First-principles data

* CdHfO3 (R3c), (11-20) surface, 5.5 Å film: r2SCANh computed band gap 3.38 eV